compound; space group; expt.; functional; result
CaHfIr₂; P4/mmm, no. 123; -; r²SCAN; "absorption of a small sphere in water (400 to 700 nm) 23 μm²/μm³; absorption of a small sphere in water (700 to 1350 nm) 4.8 μm²/μm³"
BaZnMnTe3; Cmcm; -; r2SCAN+rVV10; volume 29.9 Å³ per atom
Dy₃Tl₅; Cmcm, no. 63; -; r²SCAN; "shear modulus 24.1 GPa; Young's modulus 64.0 GPa; Poisson ratio 0.33; density 11.9 g/cm³; hydrostatic bulk modulus 62.2 GPa; universal anisotropy index 0.31"
EuZn₂Sb₂; P3̄m1, no. 164; -; r2SCAN+rVV10; "elastic constant (C11) 98.4 GPa; elastic constant (C12) 34.0 GPa; elastic constant (C13) 31.9 GPa; elastic constant (C33) 76.7 GPa; elastic constant (C44) 12.2 GPa; elastic constant (C14) 5.8 GPa"
V₄FeIr₅; P4/mmm, no. 123; -; r²SCAN; "electrons per atom (filled shells, V 3d) 3.8; band centre from the Fermi level (filled shells, V 3d) -2.28 eV; electrons per atom (filled shells, Fe 3d) 6.5; band centre from the Fermi level (filled shells, Fe 3d) -3.83 eV; electrons per atom (filled shells, Ir 5d) 7.9; band centre from the Fermi level (filled shells, Ir 5d) -3.54 eV"
Rh₇SnBi₂Te₂; C2/m, no. 12; -; r²SCAN; "field gradient Vzz (Te) -4.35 ×10²¹ V/m²; field gradient's asymmetry (Te) 0.23"
K2ThF7; C2/c; -; r²SCAN; "electrons per atom (filled shells, K 3p) 6.0; band centre from the valence band top (filled shells, K 3p) -9.11 eV; electrons per atom (filled shells, Th 6d) 1.1; band centre from the valence band top (filled shells, Th 6d) -2.30 eV; electrons per atom (filled shells, Th 5f) 0.5; band centre from the valence band top (filled shells, Th 5f) -1.36 eV"
Rb2NiPdCl6; Fm-3m; -; r2SCAN+U; "mean Bader basin volume (Rb) 26.2 Å³; mean Bader basin volume (Ni) 10.2 Å³; mean Bader basin volume (Pd) 15.4 Å³; mean Bader basin volume (Cl) 27.0 Å³"
ScRh2Ge; Cmcm; -; r²SCAN; "mean Bader basin volume (Sc) 10.1 Å³; mean Bader basin volume (Rh) 18.9 Å³; mean Bader basin volume (Ge) 14.2 Å³"
C₁₆H₁₁BrN₂O₃; P1̄, no. 2; -; r2SCAN+rVV10; "mean Bader basin volume (C) 9.8 Å³; mean Bader basin volume (H) 6.5 Å³; mean Bader basin volume (O) 15.4 Å³; mean Bader basin volume (N) 11.2 Å³; mean Bader basin volume (Br) 35.8 Å³"
NaCa2Br5; Cmcm; -; HSE06; "computed least direct gap 5.53 eV; computed band gap with spin-orbit coupling 5.47 eV"
POBr₃; Pnma, no. 62; POBr3 (phase not stated): density 3.342 g/cm³ (194 K); r2SCAN+rVV10; "energy above hull 3 meV/atom; cohesive energy 3.02 eV/atom; density 3.49 g/cm³"
Ba₁₃Mg₂; P1̄, no. 2; -; r²SCAN; states at the Fermi level per eV per atom of its element (Ba 5d) 0.78
YCu₂F₆; C2/m, no. 12; -; r²SCAN; "magnetisation 0.096 T; spin polarisation at Fermi level -100 %"
Pt₁₄CuGe; Cmmm, no. 65; -; r²SCAN; "field gradient Vzz (Cu) 3.16 ×10²¹ V/m²; field gradient's asymmetry (Cu) 0.01; quadrupole coupling size (Cu) 16.8 MHz; highest NQR line (Cu) 8.39 MHz; field gradient Vzz (Ge) 5.32 ×10²¹ V/m²; field gradient's asymmetry (Ge) 0.80"
BaSrRhAs; Amm2, no. 38; -; r2SCAN+rVV10; "absorption of a small sphere in water (400 to 700 nm) 17 μm²/μm³; absorption of a small sphere in water (700 to 1350 nm) 2.5 μm²/μm³"
TiV₂Mo₆; C2/m, no. 12; -; r²SCAN; "colour CIELAB (L*) 82; colour CIELAB (a*) -1; colour CIELAB (b*) 3; colour CIELAB (C*) 3"
Ba₂SnAsP; P2₁/m, no. 11; -; r2SCAN+rVV10 shifted to the HSE06 gap; "refractive index at long wavelengths 3.54; electronic permittivity 12.5; refractive index at 589 nm 3.98; birefringence at long wavelengths 0.615; birefringence at 589 nm 1.030; onset of direct absorption at 1 per μm 0.64 eV"
SrCaRu; C2/m, no. 12; -; r2SCAN+rVV10; "quadrupole coupling size (Ca) 2.78 MHz; highest NQR line (Ca) 0.571 MHz; field gradient Vzz (Ru) 9.20 ×10²¹ V/m²; field gradient's asymmetry (Ru) 0.24; quadrupole coupling size (Ru) 102 MHz; highest NQR line (Ru) 30.4 MHz"
Ba₄PbO₅; I4, no. 79; -; r²SCAN; "hole mass (in the ab plane) 17 m_e; hole mass (along c) 0.75 m_e"
ScAuGa₂; Cmcm, no. 63; -; r²SCAN; "colour CIELAB (L*) 79; colour CIELAB (a*) 1; colour CIELAB (b*) 0.00; colour CIELAB (C*) 1"
Ti₂Ni₂In; P4/mbm, no. 127; -; r²SCAN; "absorption of a small sphere in water (400 to 700 nm) 13 μm²/μm³; absorption of a small sphere in water (700 to 1350 nm) 4.2 μm²/μm³"
Rb₂TeBr₂Cl₄; I4/m, no. 87; -; r2SCAN+rVV10; volume 30.9 Å³ per atom
Ba₆AsTe₂Br₃; C2/m, no. 12; -; r2SCAN+rVV10; energy of formation -1.98 eV per atom